Task: estimate the r2SCAN+rVV10//rev-vdW-DF2 result for the reaction Zn(iPr-amd)(C2H5)* → Zn(C2H5)* + iPr-amd* on Cu(111) (iPr-amd: N,N'-diisopropylacetamidinate) (remark: the same calculation in rev-vdW-DF2 missed its lab check).
Answer: activation energy from the adsorbed reactant 0.01 eV and energy of the activated complex relative to the reactant in the gas phase -2.03 eV